* CaLaY<sub>2</sub>As<sub>4</sub> (P2/m): r2SCAN+rVV10 volume 26 Å³ per atom